rhombohedral YOF(0001) on trigonal CaSb2O6(11-20)
functional: r2SCAN+rVV10
work of separation: 1.27 J/m²
shortest distance across: 1.99 Å
interface dipole: -1.08 eV

Cmc21 WP2(010) on Fm-3m Ni(100)
functional: r2SCAN+rVV10
work of separation: 3.40 J/m²
shortest distance across: 2.13 Å
contact potential: -0.00748 eV

P4/nmm TaMoN(001) on I4/mcm Co2B(110)
functional: r2SCAN+rVV10
work of separation: 2.85 J/m²
shortest distance across: 2.00 Å
contact potential: -2.20 eV

P-43m Cu3VSe4(110) on R-3 CaPtF6(01-12)
functional: r2SCAN+rVV10
work of separation: 0.446 J/m²
shortest distance across: 1.96 Å
interface dipole: -0.488 eV